crystal & system & functional & remark & result \\
\hline
m-HfO2 & V_O–N_O pair, 4-fold Hf-coordinated O site (mean distance 2.20 Å) and 3-fold Hf-coordinated O site (mean distance 2.08 Å), total magnetic moment 0 μB for q = +1 and 1 μB for q = 0 & HISS & this method missed its lab check & (1+/0) donor level above the valence band 4.68 eV; (1+/0) donor level below the conduction band 1.90 eV \\
a-InGaZnO (In:Ga:Zn = 5:1:3) & O atom (neighbours Zn at 2.02 Å (which has 4 O), In at 2.04 Å (4 O), Zn at 2.13 Å (4 O), In at 2.23 Å (6 O); 2.51 Å from the defect) at an O vacancy (charge +2; the missing O was bonded to 2 In and 2 Zn; nearest metals In at 2.1 Å, Zn at 2.2 Å, In at 2.6 Å, Zn at 2.8 Å and In at 3.4 Å) & HSE06 ΔSCF on r2SCAN geometries & not checked against measurements; a learned potential made the glass; without the cell's charged background, about 0.2 eV higher per unit of positive charge & O 1s chemical shift in binding energy, referenced to the average of all O sites in the defect-free film 0.72 eV \\